Calculated properties

With GFN1-xTB (tight binding), we obtain for Nb2WMoS8 (P-6m2) (-0.5% uniaxial strain along [11-20]) (remark: doubtful: it relaxed to a cell whose proportions differ from the given one's by over 8%) an average volume per atom of 16.8 Å³ per atom. Calculations on ordered CdS0.25Se0.25Te0.5 (Pm, no. 6) with GGA-PBEsol (remark: without LO-TO splitting) yield a highest phonon wavenumber at q = 0 (without LO–TO splitting) of 260 cm^-1. Calculations on ordered Ga0.375Al0.625N (P3m1, no. 156) (P3m1-ordered, unlike-pair fraction 38%) with HSE06@PBE yield a calculated smallest direct gap of 4.377 eV. With PET-OMAD-S (machine-learned potential), we obtain for GeSi3C3Sn (P3m1, no. 156) an average volume per atom of 13.9 Å³ per atom. With MEAM (force field), we obtain for MnFe7 (P2/m, no. 10) a softest optical mode frequency at q = 0 (negative if unstable) of 93.69 cm^-1. Calculations on TiNiSi4 (F222, no. 22) (at 20 GPa) with LDA (VWN) yield an electronic density of states near the Fermi level (within about 0.2 eV) of 0.534 states/eV per atom. With DFT-LDA, we obtain for K2RbBiCl6 (Fm-3m, no. 225) (at 3 GPa) a harmonic average of the effective mass of holes over crystal directions of 0.685 m_e. Calculations on CrFe3 (C2/m, no. 12) with GGA-PBE yield an average distance from the Cr site to its 12 nearest neighbors of 2.508 Å. Calculations on ZrTiS4 (Pmmn) with DFT-LDA (remark: doubtful: it relaxed to a cell whose proportions differ from the given one's by over 8%) yield a CBM effective mass of 1.18 m_e. Calculations on PbTeO3 (P21/m, no. 11) with r²SCAN yield a calculated band gap of 2.80 eV. Calculations on Ba3Ti2SnO9 (Cmmm, no. 65) with GGA-PBE (remark: doubtful) yield a harmonic average of the effective mass of holes over crystal directions of 1.245 m_e. With SCAN, we obtain for ordered Ta0.5Nb0.5C (P-6m2, no. 187) an electronic density of states near the Fermi level (within about 0.2 eV) of 0.798 states/eV per atom and an average vF of 3.641 10⁵ m/s.